DFT results

formula	space group	method	result
C7H7NO6Zn	C2/c	r2SCAN+rVV10	mean phonon frequency (N) 734 cm-1; mean phonon frequency (H) 1699 cm-1; mean phonon frequency (Zn) 159 cm-1; mean phonon frequency (C) 912 cm-1; mean phonon frequency (O) 468 cm-1
Mn4CoO8	C2/m, #12	r2SCAN+U	mean phonon frequency 404 cm-1; Debye temperature of the mean phonon frequency 774 K; widest phonon gap 0 cm-1; zero point energy 75.1 meV/atom; isochoric specific heat at 298 K 0.575 J/(g K)
K2TcI6	P21/c	r2SCAN+rVV10	mean phonon frequency (K) 90 cm-1; mean phonon frequency (Tc) 152 cm-1; mean phonon frequency (I) 76 cm-1
OsNdSi3	I4mm, #107	r2SCAN meta-GGA	mean phonon frequency (Nd) 111 cm-1; mean phonon frequency (Os) 151 cm-1; mean phonon frequency (Si) 273 cm-1
MnCoLaSr2O7	Cm, #8	r2SCAN+U	mean phonon frequency 285 cm-1; Debye temperature of the mean phonon frequency 547 K; widest phonon gap 0 cm-1; zero point energy 53.1 meV/atom; isochoric specific heat at 298 K 0.464 J/(g K)
AlScTeO6	P-31c, #163	r2SCAN meta-GGA	mean phonon frequency (Sc) 256 cm-1; mean phonon frequency (Al) 425 cm-1; mean phonon frequency (Te) 268 cm-1; mean phonon frequency (O) 494 cm-1
Th3P4	I-43d	r2SCAN meta-GGA	mean phonon frequency (Th) 98 cm-1; mean phonon frequency (P) 243 cm-1
PtLaSr2O6	P21/c, #14	r2SCAN meta-GGA	mean phonon frequency (Sr) 120 cm-1; mean phonon frequency (La) 141 cm-1; mean phonon frequency (Pt) 199 cm-1; mean phonon frequency (O) 366 cm-1
MoInSbO6	P42nm, #102	r2SCAN meta-GGA	mean phonon frequency (In) 179 cm-1; mean phonon frequency (Mo) 243 cm-1; mean phonon frequency (Sb) 230 cm-1; mean phonon frequency (O) 447 cm-1
Cs3GeF7	P4/mbm, #127	r2SCAN meta-GGA	mean phonon frequency (Cs) 61 cm-1; mean phonon frequency (Ge) 309 cm-1; mean phonon frequency (F) 280 cm-1
ZrGe2O6	C2/c, #15	r2SCAN meta-GGA	mean phonon frequency (Zr) 233 cm-1; mean phonon frequency (Ge) 302 cm-1; mean phonon frequency (O) 469 cm-1
VRh3S4	P-43m, #215	r2SCAN meta-GGA	mean phonon frequency 238 cm-1; Debye temperature of the mean phonon frequency 457 K; widest phonon gap 55 cm-1; zero point energy 44.3 meV/atom; isochoric specific heat at 298 K 0.358 J/(g K)
YN	P63/mmc, #194	r2SCAN meta-GGA	mean phonon frequency (Y) 194 cm-1; mean phonon frequency (N) 428 cm-1
InY2	P63/mmc, #194	r2SCAN meta-GGA	mean phonon frequency (Y) 113 cm-1; mean phonon frequency (In) 98 cm-1
ScIrO4	P21/c	r2SCAN meta-GGA	mean phonon frequency 380 cm-1; Debye temperature of the mean phonon frequency 729 K; widest phonon gap 8 cm-1; zero point energy 70.7 meV/atom; isochoric specific heat at 298 K 0.370 J/(g K)
monoclinic RuP4	-	r2SCAN meta-GGA	mean phonon frequency (Ru) 206 cm-1; mean phonon frequency (P) 357 cm-1